Simulation summary

At the rev-vdW-DF2 level, ring cleavage of surface-bound cyclo[CCCCHCHCH] to give the open-chain species CCHCHCHCC* on Ru(10-15) (remark: not checked against measurements) shows an energy change of the surface reaction, each species adsorbed on its own of -1.06 eV.
According to r²SCAN+rVV10, the reaction SiH2(g) + CH3* → CH2(SiH3)* (insertion in a surface bond) at a surface C atom on otherwise H-passivated 4H-SiC(000-1) (with an H-terminated C neighbour, 0.98 nm² supercell) (remark: not checked against measurements; a structure isn't fully relaxed) has an energy of adsorption before reaction, with negative values for bound states of -0.54 eV and a reaction energy relative to the separated reactants of -2.45 eV.
At the LAK on r²SCAN geometries level, an O atom (bonded to 2 In and 1 Zn at 1.97 to 2.07 Å) in amorphous 3:1:1 indium-gallium-zinc oxide (undefected host, quenched structure no. 2) (remark: such values missed their lab check; a learned potential made the glass) shows a ¹⁷O QCC (C_Q) of 4.04 MHz.
At the HSE06 level, interstitial H in a stack of monoclinic HfO2(010) between Mo(110) electrodes with 5.6 more O per nm² (monoclinic HfO2 side of interface 1, 7.8 Å from the outer electrode plane, sheet density 9.4×10¹³ cm⁻²) (remark: one site in one model; only one void was searched; not checked against measurements) shows an E_f at the electrode's EF (H2 molecule reference) of 1.34 eV.
At the scalar-relativistic PBE0 level, an isolated pair of neutral Hg and Bi atoms (lowest electronic state found, classical scattering by the repulsive part of the potential, by centre-of-mass energy) (remark: not checked against measurements) shows a σm at 100 eV of 6.32 Å², a σm at 300 eV of 4.24 Å², a σm at 1000 eV of 2.51 Å² and a σm at 3000 eV of 1.44 Å².
According to r²SCAN-D4//ωB97X-D3(BJ), the gas-phase dissociation YCl3(SMe2) → YCl3 + Me2S (remark: not checked against measurements) has a BDE at 0 K of 1.28 eV.
At the ωB97M-V//ωB97X-D3(BJ) level, the Ru(CO) + PH3 dissociation channel of the isolated Ru(CO)(PH3) molecule (remark: not checked against measurements; a ground state's spin is unsure) shows a BDE at 0 K of 1.22 eV.
According to HSE06+rVV10 on r²SCAN+rVV10 geometries, an isolated Pd atom on suspended defect-free single-layer h-BN, strained 2% biaxially in tension (initial adsorption site, periodic layer of 72 atoms per supercell) has a highest occupied level relative to vacuum on the atom side of -5.38 eV and a lowest unoccupied level relative to vacuum on the atom side of -2.18 eV.